Si-I, Au_Si-Li_i, charge 0, spin 1, about C3v symmetry, nucleus: Li with 9 Si at 2.47 to 2.76 Å and 1 Au at 2.48 Å, part of the defect, 2.48 Å from the atom with the most spin | r2SCAN on HSE06 geometries (remark: the ground state is unsure) | isotropic ⁷Li hyperfine coupling a: -2.15 MHz | axial ⁷Li hyperfine coupling b (A∥ = a + 2b): 0.11 MHz | quadrupole coupling eQVzz/h of ⁷Li: 0.14 MHz | net spin on the atom (in its Voronoi cell): 0.028 electrons
alpha-quartz O2Si [P3_221], Al_Si-Li_i, charge -1, spin 1/2, about C1 symmetry, nucleus: Li with 4 O at 1.83 to 1.96 Å, 1 Al at 2.56 Å and 1 Si at 2.62 Å, part of the defect, 3.45 Å from the atom with the most spin | DD-PBE0 on HSE06 geometries (remark: this charge is never the stable one) | isotropic ⁷Li hyperfine coupling a: 10.5 MHz | axial ⁷Li hyperfine coupling b (A∥ = a + 2b): 1.59 MHz | quadrupole coupling eQVzz/h of ⁷Li: 0.07 MHz | net spin on the atom (in its Voronoi cell): 0.014 electrons
wurtzite AlN, Li_Al-H_i, charge +1, spin 1, about Cs symmetry, nucleus: Li with 4 N at 1.90 to 2.16 Å, 1 H at 1.91 Å and 3 Al at 2.50 to 2.54 Å, part of the defect, 2.03 Å from the atom with the most spin | PBEsol on HSE06 geometries (remark: the ground state is unsure) | isotropic ⁷Li hyperfine coupling a: -1.76 MHz | axial ⁷Li hyperfine coupling b (A∥ = a + 2b): 1.65 MHz | quadrupole coupling eQVzz/h of ⁷Li: 0.20 MHz | net spin on the atom (in its Voronoi cell): 0.066 electrons
β-Ga2O3, Fe_Ga-Li_i, charge +1, spin 5/2, on the Ga site with 6 O at a mean 2.00 Å, about C1 symmetry, nucleus: Li with 4 O at 1.74 to 2.23 Å and 3 Ga at 2.31 to 2.60 Å, part of the defect, 3.68 Å from the atom with the most spin | DFT-HSE06 | isotropic ⁷Li hyperfine coupling a: 0.89 MHz | axial ⁷Li hyperfine coupling b (A∥ = a + 2b): 0.67 MHz | quadrupole coupling eQVzz/h of ⁷Li: -0.42 MHz | field-gradient asymmetry η: 0.10 | net spin on the atom (in its Voronoi cell): 0.006 electrons | net p spin on the atom (in its PAW sphere): 0.001 electrons
wurtzite GaN [P63mc], Fe on Ga's site next to interstitial Li, charge 0, spin 2, about Cs symmetry, nucleus: Li with 3 N at 1.89 to 1.98 Å, 1 Fe at 2.33 Å and 5 Ga at 2.34 to 2.45 Å, part of the defect, 2.33 Å from the atom with the most spin | DFT-HSE06 | isotropic ⁷Li hyperfine coupling a: -0.55 MHz | axial ⁷Li hyperfine coupling b (A∥ = a + 2b): 2.05 MHz | quadrupole coupling eQVzz/h of ⁷Li: -0.28 MHz | field-gradient asymmetry η: 0.16 | net spin on the atom (in its Voronoi cell): -0.001 electrons | net p spin on the atom (in its PAW sphere): -0.001 electrons